Computed values

compound & space group & functional & remark & ΔHf [eV/atom] \\
\hline
La2ZnO4 & C2/m & SevenNet-0 (machine-learned potential) & - & -2.87 \\
Pt3AuB4 & C222 & r2SCAN & - & -0.01 \\
Ir3Ni & Pmmm & PET-OMat-S (machine-learned potential) & - & 0.00 \\
Sr3GeO & Imma & r2SCAN & - & -1.61 \\
ZnCdIn2Ga2Se4Te4 & C2 & HSE06 & - & -0.61 \\
TaV3Ga2C2 & P3m1 & SevenNet-0 (machine-learned potential) & - & -0.54 \\
CoPt3 & R-3m & PBEsol & - & -0.04 \\
plumboselite (Pb3SeO5) & - & rVV10 & - & -1.20 \\
RuAg6Pd2 & Immm & optB88-vdW & doubtful: it includes the strain energy of another functional's geometry & 0.22 \\
HfPtSi2 & Pmn21 & r2SCAN+rVV10 & doubtful: it includes the strain energy of another functional's geometry & -0.65 \\
Sc4Pd2NiZn & R-3m & r2SCAN & - & -0.68 \\
In4GaPSb4 & Cm & r2SCAN+D3(BJ) & - & -0.22 \\